DFT results

| Crystal | System | Functional | Remark | C_Q(¹⁷O) [MHz] |
|---|---|---|---|---|
| amorphous InGaZnO4 (cooled at 270 K/ps) | O atom (bonded to 1 In and 2 Ga; to 1 In, 2 Ga and 1 Zn without the defect; 2.37 Å from the defect) at interstitial H (charge -1; as a hydroxyl; nearest metals Ga at 2.3 Å, Ga at 2.3 Å, Zn at 2.4 Å, Zn at 2.5 Å and In at 3.2 Å) | HSE06 on r2SCAN geometries | such values missed their lab check; a learned potential made the glass; metals trap two of the electrons, and in HSE06 such forms are almost never as stable as charge +1; includes a lasting rearrangement of the glass | 3.84 |